Computed values

With Stillinger-Weber (force field), we obtain for Cd5Hg2STe6 (Cm) (+2.4% biaxial strain in the (001) plane) an E_strained − E_unstrained of 7.949 meV atom⁻¹ and an average in-plane stress (σxx + σyy)/2 (tensile > 0) of 1.605 GPa.

Calculations on orthorhombic Zr₄N₃ (#65) (+1.2% biaxial strain in the (001) plane) with OFR2 yield a near-Fermi-level density of states (DOS, window half-width ≈ 0.2 eV) of 0.427 states/eV per atom.